Simulation summary

formula & space group & case & functional & remark & result \\
\hline
tetragonal Sn3ZnPt4Ce2 & P-4m2 & -2.25% biaxial strain parallel to (110) & hybrid DFT (HSE06) & - & net spin moment 0.23 μB/atom \\
Sn4Se3Te & - & 2D sheet, in-plane strain: +1.5%, biaxial & DFT (LDA) & - & VBM depth below vacuum 4.82 eV \\
monoclinic Pb2SrBaTe4 & P2/m & - & RS-DDH & - & calculated minimum direct energy gap 2.064 eV \\
hexagonal PbRbP & P6_3mc & - & PET-MAD-S 1.6+D3(BJ) (machine-learned potential) & - & bulk elastic modulus 27 GPa \\
triclinic C10HgMn2O10 & P-1 & - & rVV10 & - & E_form -0.86 eV/atom \\
KAlZr2O6 & Pmmm & - & DFT (r2SCAN) & doubtful & directional harmonic mean hole mass ⟨1/mh*⟩⁻¹ 2.183 m_e \\
tetragonal Ta2HgO6 & P4_2/mnm & -1.5% biaxial strain parallel to (001) & hybrid DFT (HSE06) & - & calculated band gap 3.81 eV \\
trigonal PtVSSe3 & P3m1 & in the TaPtSSe3 lattice & r²SCAN+D3(BJ) & - & electronic DOS in a window of about ±0.2 eV centered on the Fermi energy 0.439 states/eV per atom; near-EF spin polarization 62.59 %; largest atomic spin magnetic moment 1.411 Bohr magnetons \\
ZrSeTe & P21/m & at 2 GPa & DFT (LDA) & - & electronic DOS in a window of about ±0.2 eV centered on the Fermi energy 0.240 states/eV per atom \\
trigonal Zn2BePbSe4 & P3m1 & - & SCAN & - & directional harmonic mean hole mass ⟨1/mh*⟩⁻¹ 0.439 m_e \\
tetragonal Li8Pt & I4/mmm & - & DFT (r2SCAN) & doubtful & average volume per atom 16.9 Å³ per atom \\
monoclinic CoPbKH6 & Cm & - & DFT (r2SCAN) & - & average volume per atom 12.2 Å³ per atom \\